1. HoB12 [Fm-3m], (001) surface, 7.4 Å film: LDA+U+SOC (remark: doubtful) near-Fermi-level density of states (DOS, window half-width ≈ 0.2 eV) 0.307 states/eV per atom
2. Ga₅P₃Se₃ [Pm], arsenic on the selenium site (AsSe) (2-fold site), sublattice concentration 1/9: r²SCAN a-axis length 3.833 angstrom, b-axis length 11.64 angstrom, c 5.519 angstrom, average nearest-neighbor distance at the 2-coordinate dopant site 2.382 angstrom, volume change per atom 0.005 %
3. Nb3W4Mo4, (100) film, about 14 Å thick (on the ordered crystal's own axes), with Al for the outermost W: r²SCAN near-Fermi-level density of states (DOS, window half-width ≈ 0.2 eV) 0.648 states/eV per atom
4. AgCuIn₂Te₄ [I4̄2m], cadmium on the silver site (CdAg), sublattice concentration 1/4: HSE06 computed largest energy gap near the Fermi level 0.576 eV, computed energy of the lowest unoccupied state relative to the highest occupied state 0.000 eV